Calculated properties

r²SCAN+rVV10 predicts that non-crystalline Ge–Si–As–Te (11 at.% Ge, 11 at.% Si, 30 at.% As and 48 at.% Te) (remark: a learned potential made the glass) has a harmonic heat capacity (100 K) of 0.186 J/(g K), a harmonic heat capacity (150 K) of 0.218 J/(g K), a harmonic heat capacity (200 K) of 0.235 J/(g K), a harmonic heat capacity (250 K) of 0.244 J/(g K), a harmonic heat capacity (300 K) of 0.249 J/(g K) and a harmonic heat capacity (400 K) of 0.255 J/(g K).

r²SCAN+rVV10 predicts that non-crystalline La0.6Ti0.25Zr0.1Si0.05Ox (remark: a learned potential made the glass) has a harmonic heat capacity (500 K) of 0.460 J/(g K) and a harmonic heat capacity (600 K) of 0.473 J/(g K).